{"formula": "clean TiN (100) facet", "case": "H2 adsorbed, 1.16 nm² periodic slab model", "xc": "r²SCAN+rVV10", "dipole moment change per cell upon adsorption (positive end outward = positive) [e Å]": 0.06, "work function change ΔΦ on adsorption [eV]": -0.11, "adsorption-energy ZPE correction [eV]": 0.10, "adsorption entropy ΔS_ads at 250 °C and 1 bar, harmonic approximation [J/(mol K)]": -97}
{"formula": "titanium(IV) carbide", "sg": "Fm-3m", "case": "W substituting for Ti (W_Ti), rich conditions defined by equilibrium with the elemental solids or by vacancy formation energies falling to zero, other intermetallic or compound phases disregarded", "xc": "optB86b-vdW on r²SCAN geometries", "remark": "not checked against measurements", "dissolution energy of W from bulk W (Ti-rich) [eV]": -0.19, "dissolution energy of W from bulk W (C-rich) [eV]": -1.06}
{"formula": "bare NiAl(110)", "case": "surface Al atom (bonded to 6 Ni and 4 Al, and to O of the adsorbate; 0.1 Å above the adsorbate-free surface's top heavy atom; one of 2 alike) beside intact adsorbed CF3COOH, coverage 1.08 per nm²", "xc": "r²SCAN on r²SCAN+rVV10 geometries", "ground-state q_Bader(Al) [e]": 1.89, "Bader charge on core-ionised Al, counting the hole's positive charge [e]": 0.60, "spread of initial-state Al 2p3/2 binding-energy shifts over like sites (maximum minus minimum) [eV]": 0.27}
{"formula": "lutetium-doped wurtzite GaN (16.7% of cation sites)", "case": "(0001) thin film, 0% epitaxial strain, one Ga40Lu8N48 SQS supercell, lowest unconstrained path found for ferroelectric switching of 48 f.u.", "xc": "r²SCAN+rVV10", "remark": "not checked against measurements", "ΔE_sw (switching barrier) [meV per formula unit]": 101.7}
{"formula": "amorphous InGaZnO4 (cooled at 270 K/ps)", "case": "12 non-hydroxyl O atoms (those within 4 Å of the defect) at interstitial H (charge -1; as a hydroxyl; nearest metals Zn at 2.5 Å, In at 2.7 Å, Ga at 2.9 Å, In at 3.0 Å and In at 3.0 Å)", "xc": "r2SCAN", "remark": "not checked against measurements; a learned potential made the glass; it may ionize in a larger cell; metals trap two of the electrons, and in HSE06 such forms are almost never as stable as charge +1; without the cell's charged background, about 0.2 eV higher per unit of positive charge", "average initial-state O 1s core-level binding energy shift relative to the same atoms in the defect-free structure [eV]": -0.08}
{"formula": "4H-carborundum", "sg": "P63mc", "case": "complex formed by a vacancy on the Si sublattice and N substituting for C (V_Si–N_C), 4H polytype, charge -1, spin 1, on the hexagonal site of C and the quasi-cubic site of Si, about Cs symmetry, nucleus: N with 3 Si at 1.76 to 1.77 Å, part of the defect, 3.46 Å from the atom with the most spin", "xc": "r²SCAN on HSE06 geometries", "quadrupolar coupling constant C_Q for nitrogen-14 [MHz]": -2.61, "integrated spin magnetization in the atom's Voronoi volume [electrons]": 0.002}
{"formula": "bixbyite indium sesquioxide", "case": "Bi substituting for In (Bi_In), ground-state structure at each charge state q", "xc": "r2SCAN", "remark": "not checked against measurements", "trace of the relaxation volume tensor for q = +2, E_F at the VBM [Å3]": 5.1, "ΔV_rel (q = +2, E_F = E_C) [Å3]": 15.9, "linear strain dependence of the formation energy under in-plane biaxial tension on (001), defect charge +2, Fermi level pinned at the valence band edge [meV/%]": -54, "strain sensitivity of the defect formation energy under [110] uniaxial tensile stress, signed minimum over orientations (q = +2, Fermi level at VBM) [meV/%]": -32, "max ∂E_form/∂ε for [110] uniaxial stress, tension positive, maximum taken over orientations, charge state q = +2, ε_F = VBM [meV/%]": -4}
{"formula": "protolytic elimination of H2 from SiH2I2 + HCl to form SiHClI2 in the gas phase", "xc": "r²SCAN-D4//ωB97X-D3(BJ)", "remark": "the same calculation in ωB97M-V missed its lab check on activation energies", "activation enthalpy at 298 K relative to the separated reactants on the singlet surface [kJ mol⁻¹]": 134.3}
{"formula": "the transition state of the gas-phase protolysis Al(CH3)3 + HCOOH → Al(HCOO)(CH3)2 + CH4", "case": "singlet path", "xc": "ωB97X-D3(BJ)", "length of the developing hydrogen–carbon bond [angstrom]": 1.49, "forming-bond H-C Mayer BO": 0.38}
{"formula": "thermal ALD of Al3Sc on Al/Sc-terminated Al3Sc(111) from Sc(MeCp)3, then Al(N(CH3)2)3, then H2", "case": "doses: 10 Pa for 2 s then 100 Pa for 10 s then 100 Pa for 10 s, with 5 s purges", "xc": "a mean-field microkinetic model on rev-vdW-DF2 (worse than guessing on published processes)", "remark": "this model missed its lab check; growth from the precursor alone may be false; the precursor already loosens a ligand as it lands; the model has no sink for the precursor's carbon, so any that stays limits growth; saturation is unsure, as dense layers rebuild the surface; no growth of Al3Sc, with solid ScN favoured; that may be false, as this functional puts deposition too far uphill", "net number of Al atoms deposited per unit area per cycle at 100 °C [atoms/nm²]": 0.00, "net number of Sc atoms deposited per unit area per cycle at 100 °C [atoms/nm²]": 0.00}
{"formula": "gas-phase reaction Mo(cyclo[CH2CHCHCHCHCHCH])(CO)2 + SiH3NHSiH3 → MoH(cyclo[CH2CHCHCHCHCHCH])(N(SiH3)2)(CO)2", "case": "second reactant: a molecular model of an imide bridge; surface modeled: silicon nitride", "xc": "transition-state theory with Eckart tunneling on r²SCAN-D4//ωB97X-D3(BJ)", "remark": "not checked against measurements", "log10 of the bimolecular rate constant in cm³/(molecule·s) at 100 °C (high-pressure limit)": -14.5, "log10 of the bimolecular rate constant in cm³/(molecule·s) at 200 °C (high-pressure limit)": -14.8, "log10 of the bimolecular rate constant in cm³/(molecule·s) at 300 °C (high-pressure limit)": -15.0, "log10 of the bimolecular rate constant in cm³/(molecule·s) at 400 °C (high-pressure limit)": -15.1}
{"formula": "amorphous carbon-doped silicon oxide (SiCOH) with a methyl/Si molar ratio of one third (represented by Si30C10O55H30)", "case": "reaction Si-O + NH3 → Si-NH2 + H-O of one molecule with one Si-O bond, one representative site, d(Si–O) = 1.61 Å, ∠Si–O–Si = 132°, attacked Si bound to 4 O, leaving O to 2 Si", "xc": "PBE0-D3(BJ) on r²SCAN+rVV10 geometries", "remark": "barely checked against measurements; the glass is a bond-switching model; probably about 0.2 eV too low, to judge by coupled cluster on molecules", "energy of the activated complex relative to the free gas and the bare glass [eV]": 1.66, "activation barrier ΔE‡ referenced to the molecule's most stable precursor state at the bond [eV]": 1.98}
{"formula": "dehydrated a-SiO2 (strained, exposed Si sites, 1.4 free OH nm⁻²)", "case": "C atom (bonded to 3 H and C) of intact adsorbed SiMe3(OEt), areal coverage of 0.69 per square nanometer", "xc": "HSE06 ΔSCF on r²SCAN+rVV10 geometries", "remark": "not checked against measurements; one small patch, and a learned potential made the glass; the surface is metastable, as it has a lower form", "core-level C 1s binding-energy shift (relative to C bonded to 3 H and C in gaseous SiMe3(OEt)) [eV]": 0.55}
{"formula": "the fcc Cu(111) / 1 atomic plane of bcc W(110) / fcc Cu(111) junction", "case": "listed from the bottom up, matched at 9:7:9 surface cells, strained by up to 1.7%, each crystal's close-packed rows turned from the last one's by 7° then 7°, the two leads aligned", "xc": "PBEsol", "remark": "the same calculation in r2SCAN missed its lab check; an idealized interface", "interfacial adhesion energy between the W and the upper Cu [J m-2]": 4.33}
{"formula": "alpha-trisilicon tetranitride", "case": "Bi substituting for Si (Bi_Si), 6c Wyckoff site, 4 N neighbors, mean distance 1.74 Å", "xc": "HSE06", "r_min(Bi–N), charge state q = +1 [angstrom]": 1.99, "magnitude of the Bi displacement from its lattice site for defect charge +1 [angstrom]": 0.12, "r_min(Bi–N), charge state q = -1 [angstrom]": 2.16, "magnitude of the Bi displacement from its lattice site for defect charge -1 [angstrom]": 1.83, "r_min(Bi–N), charge state q = -3 [angstrom]": 2.22, "magnitude of the Bi displacement from its lattice site for defect charge -3 [angstrom]": 1.95}
{"formula": "GaN(0001), with NH2 on three in four of the top Ga atoms and NH3 on the rest", "case": "surface Ga atom (bonded to 4 N; 1.9 Å below the surface's top heavy atom; one of 12 alike)", "xc": "r²SCAN ΔSCF on r²SCAN+rVV10 geometries", "remark": "its lab check passed, but had no case like this; the slab has an unscreened polarization field; the slab's own field lowers the top's lines by roughly 0.2 eV against the substrate's", "ΔBE(Ga 2p3/2) vs. the substrate peak [eV]": -0.08, "initial-state contribution to the Ga 2p3/2 core-level shift relative to the substrate peak [eV]": -0.25}
{"formula": "2D SnTe (monolayer, SnS prototype)", "case": "at +1% biaxial strain, in a form with the cell's two metals shifted opposite ways, on the polar form's lattice", "xc": "r2SCAN", "remark": "not checked against measurements", "E_tot w.r.t. the polar form [meV per 4-atom cell]": 57.22}
{"formula": "Σ55 (756)[11-2] symmetric tilt grain boundary in fcc Ir", "xc": "r2SCAN", "remark": "not checked against measurements", "ideal fracture energy referenced to plain, relaxed crystal surfaces [J m-2]": 4.01, "Griffith work of fracture of the perfect crystal on the boundary planes [J m-2]": 5.57}
{"formula": "SiH2F2* on Si-terminated IrSi(011) (setting with b < a < c)", "xc": "optB88-vdW//rev-vdW-DF2", "remark": "the same calculation in rev-vdW-DF2 missed its lab check on binding energies; some starts fell apart, so it may be short-lived", "harmonic ΔG_ads at 200 °C, 10 Pa [eV]": 0.76, "harmonic ΔG_ads at 300 °C, 10 Pa [eV]": 0.97, "harmonic ΔG_ads at 400 °C, 10 Pa [eV]": 1.18}
{"formula": "amorphous HfO2 surface with an OH density of 6.7 nm⁻²", "case": "reaction O-H* + Hf(NEtMe)4 → O-Hf(NEtMe)3* + HNEtMe (Hf(NEtMe)4 = tetrakis(ethylmethylamido)hafnium) at a full inhibitor layer of trimethoxy(propyl)silane (bound by Si(nPr)(OMe)3 + H* → SiC5H13O2* + CH4O; 2.5 per nm²), less one molecule per cell,, 10 Pa gas pressure, 1.19 nm² cell", "xc": "transition-state theory on rev-vdW-DF2//r²SCAN+rVV10", "remark": "not checked against measurements; crowded by its periodic images; one patch of a glass that a learned potential made; with estimated vibrations", "Arrhenius E_a of the reaction from the adsorbed state at 250 °C [eV]": 1.39, "log10 of the rate constant from the adsorbed state in s⁻¹ at 250 °C": -3.3}
{"formula": "zirconium(III) nitride", "sg": "Fm-3m", "case": "Pt substituting for N (Pt_N)", "xc": "PBEsol on r²SCAN geometries", "remark": "not checked against measurements", "solution energy of Pt relative to bulk Pt and N2 [eV]": 5.91}
{"formula": "W(110) (clean surface)", "case": "reaction Ta(NMe2)5 → Ta(NMe2)4* + NMe2* (Ta(NMe2)5 = pentakis(dimethylamido)tantalum) at a full inhibitor layer of butanethiol (bound by BuSH → C4H9* + S* + ½ H2; 2.7 per nm²), less one molecule per cell,, 10 Pa gas pressure, 1.48 nm² cell", "xc": "transition-state theory on optB88-vdW//r²SCAN+rVV10", "remark": "not checked against measurements; a product has no bond to the surface, and might desorb; from a constrained structure, not a true saddle; the inhibitors move aside, over an unknown barrier; with estimated vibrations", "log10 k_r (reverse reaction, k_r in s⁻¹) at 250 °C": 4.6}
{"formula": "Ti-substituted ZrO2 (monoclinic, P21/c) with a Ti cation fraction of 6.25%", "case": "film constrained in plane to the (111) net of the polar phase, biaxially strained by -2%, own lowest-energy orientation, alloy modeled by one Zr30Ti2O64 SQS", "xc": "r²SCAN+rVV10", "remark": "the monoclinic phase is strongly distorted", "mean Bader charge on Ti atoms [e]": 2.36, "mean Bader charge on Zr atoms [e]": 2.69, "mean Bader charge on O atoms [e]": -1.33}
{"formula": "gaseous Rh(Me-amd)(CO)2", "case": "name: dicarbonyl(N,N'-dimethylacetamidinato)rhodium", "xc": "ωB97M-V//ωB97X-D3(BJ)", "rms radius of the added electron's orbital at the anion equilibrium geometry [angstrom]": 2.1}
{"formula": "hydroxylated monoclinic ZrO2(-111), with 4.5 bridging OH per nm²", "case": "reaction Hf(OtBu)4 → Hf(OtBu)3* + OtBu* (Hf(OtBu)4 = tetrakis(tert-butoxo)hafnium), 1.33 nm² cell", "xc": "HSE06-D3(BJ)//r²SCAN+rVV10", "remark": "not checked against measurements", "adsorbed-product state energy with respect to the isolated reactants [eV]": -2.15}
{"formula": "wurtzite GaN with Lu on 41.7% of the cation sites", "case": "stress-free, one quasi-random Ga28Lu20N48 cell, single domain", "xc": "HSE06", "remark": "not checked against measurements", "e33 [C/m2]": 1.83, "e31 [C/m2]": -0.56, "e15 [C/m2]": -0.26, "thin-film piezoelectric stress constant e31,f (clamped) [C/m2]": -1.67}
{"formula": "adsorbed Mo(CH3) on Mo(321)", "xc": "rev-vdW-DF2", "remark": "some starts fell apart, so it may be short-lived", "q_ads (Bader) [e]": -0.45, "ΔΦ_ads at an area of 1.11 nm² per adsorbate [eV]": -0.30, "top harmonic vibrational frequency of the adsorbed species [cm⁻¹]": 2889}
{"formula": "bare α-Al2O3 (0001) substrate", "case": "C atom (bonded to H, 2 C and Ru; one of 8 alike) of intact adsorbed Ru(EtCp)2, areal coverage of 0.73 per square nanometer", "xc": "r²SCAN ΔSCF on r²SCAN+rVV10 geometries", "remark": "not checked against measurements", "core-level C 1s binding-energy shift (relative to C bonded to H, 2 C and Ru in gaseous Ru(EtCp)2, 1.43, 1.43 and 2.18 Å from its heavy neighbours) [eV]": 0.28, "initial-state part of the C 1s shift (relative to C bonded to H, 2 C and Ru in gaseous Ru(EtCp)2, 1.43, 1.43 and 2.18 Å from its heavy neighbours) [eV]": 1.08, "final-state (screening) part of the C 1s shift (relative to C bonded to H, 2 C and Ru in gaseous Ru(EtCp)2, 1.43, 1.43 and 2.18 Å from its heavy neighbours) [eV]": -0.80}
{"formula": "gas-phase ReCl3 fragmenting into ReCl2 and atomic chlorine", "xc": "ωB97M-V//ωB97X-D3(BJ)", "remark": "not checked against measurements", "bond cleavage energy at 0 K [eV]": 3.33}
{"formula": "amorphous In-Ga-Zn oxide (In:Ga:Zn = 2:1:2)", "case": "H atom (of a hydroxyl; nearest O at 0.990 and 1.77 Å; its O has Zn at 1.92 Å (which has 4 O), In at 2.18 Å (5 O)) at interstitial H (charge +1; as a hydroxyl; nearest metals Zn at 2.4 Å, In at 2.5 Å, Ga at 2.5 Å, Ga at 2.5 Å and Zn at 2.6 Å)", "xc": "HSE06 on r²SCAN geometries", "remark": "such values missed their lab check, which had only other elements; a learned potential made the glass", "²H quadrupole coupling constant C_Q [MHz]": 0.217, "η_Q": 0.02}
{"formula": "gas-phase dissociative ionization e⁻ + MgH(tBu) → Mg(tBu) + H⁺ + 2 e⁻", "xc": "CCSD(T)//ωB97X-D3(BJ)", "remark": "not checked against measurements", "0 K thermochemical limit for the reaction [eV]": 16.48}
{"formula": "RuAl", "sg": "Pm-3m", "case": "Ar on Ru's site", "xc": "RPBE", "remark": "not checked against measurements; may not be converged with the cell's size", "ΔE_f relative to the most stable Ar site (Ru-rich limit set by E_f = 0 for a native defect) [eV]": 0.00, "ΔE_f relative to the most stable Ar site (Al-rich limit set by E_f = 0 for a native defect) [eV]": 0.00, "ΔE_f relative to the most stable Ar site (midpoint chemical potentials) [eV]": 0.00}